DFT results

Within PET-OMat-S (machine-learned potential), Ru2N (space group I41/amd) is found to have a volume of 11.5 Å3/atom. Zr3Se5Te (space group R3) was studied in r2SCAN+D3(BJ), where its volume equals 26.6 Å3/atom.